Computed values

DFT (PBEsol) gives Sc substituting for Ni in Ni2SiO4 (Fd-3m) (1 in 16) a ΔE_sub of -6.23 eV.

MACE-MPA-0 (machine-learned potential) predicts that Zn incorporated on the Hg sublattice (site 1 of 2) in Al1 Hg2 Li1 Se4 (No. 82) (on 1 of 10 sublattice sites) has a ΔE_sub of -0.99 eV.

DFT (r2SCAN) gives Ti substituting for Sc (next to 2 C and 1 N) in Sc4CNSe2 (P2/m) (1 in 16) a ΔE_sub of 0.87 eV.

DFT (r2SCAN) gives Zn incorporated on the As sublattice in As1 Cu3 S4 (No. 215) (on 1 of 8 sublattice sites) a ΔE_sub of -1.29 eV.

revTPSS gives As incorporated on the S sublattice in Al1 Cu1 S1 Te1 (No. 24) (on 1 of 8 sublattice sites) (remark: doubtful: it includes the strain energy of another functional's geometry) a ΔE_sub of 1.59 eV.

r²SCAN+SOC predicts that As substituting for Se (next to 3 Ag, 1 Bi and 2 Sb) in Ag2BiSbSe4 (Imma) (1 in 16) (remark: doubtful: it includes the strain energy of another functional's geometry) has a ΔE_sub of 0.83 eV.

rVV10 predicts that Bi substituting for Sn (next to 3 S and 3 Se) in Sn3PtS4Se4 (Pm) (1 in 6) has a ΔE_sub of 1.14 eV.

DFT (r2SCAN) predicts that Al incorporated on the vanadium sublattice in palmierite-type Sr3V2O8 (on 1 of 8 sublattice sites) (remark: doubtful: two programs disagree under PBEsol) has a ΔE_sub of 5.08 eV.

BEEF-vdW gives N substituting for O (next to 3 Hf) in PbHfO3 (P-1) (1 in 18) (remark: doubtful: it includes the strain energy of another functional's geometry) a ΔE_sub of 5.31 eV.

DFT (PBEsol) predicts that Nb incorporated on the Ta sublattice in O5 Ta2 (No. 65) (on 1 of 8 sublattice sites) has a ΔE_sub of 0.55 eV.

PET-OMat-S (machine-learned potential) gives vanadium incorporated on the W sublattice (next to 4 Ti and 10 W) in Ti2 W7 (No. 164) (on 1 of 28 sublattice sites) a ΔE_sub of 0.19 eV.

MACE-MPA-0 (machine-learned potential) gives Zn incorporated on the Pd sublattice (10-fold site) in As4 Hf2 Ni2 Pd2 V1 (No. 6) (on 1 of 6 sublattice sites) a ΔE_sub of 0.88 eV.

hybrid DFT (HSE06) gives Sr incorporated on the Ba sublattice (4-fold site) in palmierite-type Ba3Nb2O8 (on 1 of 6 sublattice sites) a ΔE_sub of 0.19 eV.

r²SCAN+SOC gives Pb incorporated on the Al sublattice in Al1 Cu1 Ni1 Zn1 (No. 99) (on 1 of 8 sublattice sites) (remark: doubtful: it includes the strain energy of another functional's geometry) a ΔE_sub of 2.90 eV.

hybrid DFT (HSE06) gives Cd incorporated on the In sublattice (site 2 of 3) in Ag1 Ba2 In4 Zn3 (No. 21) (on 1 of 12 sublattice sites) a ΔE_sub of 0.28 eV.

PET-OMat-S (machine-learned potential) gives Te substituting for Se (site 1 of 2) in a sheet of Pt3S2Se4 (1 in 12) a ΔE_sub of 0.11 eV.

PET-OMat-S (machine-learned potential) gives Br incorporated on the Cl sublattice in Cl6 Nb1 Rb2 (No. 225) (on 1 of 24 sublattice sites) a ΔE_sub of 0.55 eV.

DFT (PBEsol) gives Te incorporated on the I sublattice in Ca1 Cl2 Cs2 I2 (No. 139) (on 1 of 10 sublattice sites) a ΔE_sub of 2.79 eV.

r²SCAN+rVV10 gives Pb incorporated on the Bi sublattice in a sheet of Bi2 S3 Sb2 Te3 (on 1 of 4 sublattice sites) (remark: doubtful: it includes the strain energy of another functional's geometry) a ΔE_sub of -0.06 eV.

DFT (r2SCAN) predicts that Re incorporated on the W sublattice in B1 W2 (No. 140) (on 1 of 16 sublattice sites) has a ΔE_sub of 0.08 eV.

MACE-MPA-0 (machine-learned potential) gives Zr incorporated on the Y sublattice in B2 YIn (No. 221) (on 1 of 16 sublattice sites) a ΔE_sub of 0.90 eV.

hybrid DFT (HSE06) gives O substituting for N (site 8 of 8) in InGaN2 (Cm) (1 in 16) a ΔE_sub of -1.44 eV.

hybrid DFT (HSE06) gives Sb substituting for As in La2AsSe (Pmmn) (1 in 8) a ΔE_sub of 0.94 eV.

optPBE-vdW gives Ga incorporated on the In sublattice (site 3 of 3) in In5 Sc3 (No. 65) (on 1 of 20 sublattice sites) (remark: doubtful: it includes the strain energy of another functional's geometry) a ΔE_sub of -0.10 eV.

DFT (PBEsol) gives Hf incorporated on the Zr sublattice in Al1 Pd1 Zr2 (No. 123) (on 1 of 16 sublattice sites) a ΔE_sub of 0.12 eV.

hybrid DFT (HSE06) predicts that Au incorporated on the Pb sublattice (site 1 of 6) in Pb6 S1 Se3 Te2 (No. 25) (on 1 of 24 sublattice sites) (remark: doubtful: it includes the strain energy of another functional's geometry) has a ΔE_sub of 1.98 eV.

PET-OMat-S (machine-learned potential) predicts that Pb incorporated on the In sublattice (site 2 of 2) in In3 N2 Y9 (No. 164) (on 1 of 6 sublattice sites) has a ΔE_sub of 0.06 eV.

PBEsol+D3(BJ) predicts that Cd substituting for Ag in AgAlSe2 (P-4m2) (1 in 8) (remark: doubtful: it includes the strain energy of another functional's geometry) has a ΔE_sub of 0.56 eV.

PET-OMAD-S (machine-learned potential) predicts that Zn incorporated on the Cu sublattice in Al6 Cu2 Ru1 (No. 164) (on 1 of 8 sublattice sites) has a ΔE_sub of 0.38 eV.

DFT (r2SCAN) gives Ni incorporated on the Rh sublattice in Li1 Rh1 Sb1 Sc1 (No. 216) (on 1 of 8 sublattice sites) a ΔE_sub of 1.89 eV.

DFT (PBEsol) predicts that Li incorporated on the Ag sublattice in Ag1 Al3 Ba2 Zn4 (No. 115) (on 1 of 4 sublattice sites) has a ΔE_sub of 0.03 eV.

DFT-LDA gives In substituting for Sn (site 1 of 2) in Pb2Sn4S3Se3 (P2/m) (1 in 8) (remark: doubtful: it includes the strain energy of another functional's geometry) a ΔE_sub of 0.03 eV.